First-principles data

gas-phase dissociative electron attachment e⁻ + GaMe2Cl → GaMeCl⁻ + CH3 | CCSD(T)//ωB97X-D3(BJ) (remark: not checked against measurements) | 0 K thermochemical threshold energy 1.31 eV
gas-phase dissociative electron attachment e⁻ + Al(EtCp)Me → Al(EtCp) + CH3⁻ | r2SCAN-D4//ωB97X-D3(BJ) (remark: not checked against measurements) | 0 K thermochemical threshold energy 1.28 eV